rMS-RPBEl gives a neutral W vacancy defect in Rb2WClBr5 [I4mm] (pure-element reservoirs, 36-atom supercell) (remark: doubtful: it includes the strain energy of another functional's geometry) a formation energy of 1.53 eV.
r2SCAN+rVV10 gives a neutral O interstitial in Ca2Au3Ga4Al [P-4m2] (30-atom cell, from the pure elements) (remark: doubtful: it includes the strain energy of another functional's geometry) a formation energy of -3.43 eV.
SOGGA predicts that a neutral Pd vacancy defect (site 4 of 4) in Hf2ZrPd9 [P4/mmm] (pure-element reservoirs, 24-atom supercell) (remark: doubtful: it includes the strain energy of another functional's geometry) has a formation energy of 2.75 eV.
GAM predicts that neutral Kr in an interstitial position in Ba3Ga2 [P4/mbm] (Ba-rich case, periodic cell with 30 atoms) (remark: doubtful: it includes the strain energy of another functional's geometry) has a formation energy of 1.65 eV.
r²SCAN gives a neutral Co vacancy in CeCo3B2 [P6/mmm] (36-atom cell, from the pure elements) a formation energy of 2.45 eV.
PET-MAD-S 1.6 (machine-learned potential) gives neutral Sb on the Bi site in Ca4Bi2Sb [I-42d] (pure-element reservoirs, 28-atom supercell) a formation energy of -0.32 eV.
r2SCAN+SOC predicts that a neutral Ru vacancy defect (14-fold site) in Ru3PtGa4 [R-3m] (pure-element reservoirs, 32-atom supercell) (remark: doubtful: it includes the strain energy of another functional's geometry) has a formation energy of 0.73 eV.
r²SCAN predicts that a neutral Se vacancy defect (site 1 of 3) in Zn7Se6Te [Imm2] (pure-element reservoirs, 28-atom supercell) (remark: doubtful: it includes the strain energy of another functional's geometry) has a formation energy of 3.72 eV.
r²SCAN gives a neutral Zn vacancy defect (next to 2 Rh and 10 Zn) in RhZn7 [Fm-3m] (Rh-rich case, periodic cell with 32 atoms) a formation energy of 0.55 eV.
HSE06 predicts that neutral Ga on the In site (next to 4 Sb) in ordered In0.8Ga0.2As0.4Sb0.6 [I-4m2] (pure-element reservoirs, 30-atom supercell) (remark: doubtful: it includes the strain energy of another functional's geometry) has a formation energy of -0.05 eV.
MACE-MPA-0 (machine-learned potential) predicts that neutral H in an interstitial position in ordered Zr0.625Ti0.375N [P2/m] (pure-element reservoirs, 32-atom supercell) has a formation energy of 1.08 eV.
LDA predicts that a neutral In vacancy defect (11-fold site) in CuIn2 [I41/acd] (Cu-rich case, periodic cell with 24 atoms) (remark: doubtful: it includes the strain energy of another functional's geometry) has a formation energy of 1.22 eV.